[ωB97X-D3(BJ)] gaseous MoCp(OH)2, name: (cyclopentadienyl)dihydroxomolybdenum (remark: a ground state's spin is unsure): O–Mo–O interatomic angle = 113 deg
[ωB97X-D3(BJ)] gaseous MoCp2(OMe)2, name: bis(cyclopentadienyl)dimethoxomolybdenum: O–Mo–O interatomic angle = 80 deg
[ωB97X-D3(BJ)] gaseous MoO2F2⁺, doublet, cation of: difluorodioxomolybdenum: O–Mo–O interatomic angle = 99 deg
[ωB97X-D3(BJ)] gaseous MoO2ClBr, name: bromochlorodioxomolybdenum: O–Mo–O interatomic angle = 107 deg